Simulation summary

Q: What does r2SCAN give for Ga at the [1-210](10-11) STGB in hcp Ru (tilt axis [1-210], boundary plane (10-11)) (most stable site, one solute atom per 0.66 nm²)?
A: The solute-to-nearest-Ru distance for the Ga solute is 2.55 angstrom, the QTAIM charge of the Ga solute is 0.39 e and the volume of the Voronoi polyhedron around the Ga solute is 13.3 Å³.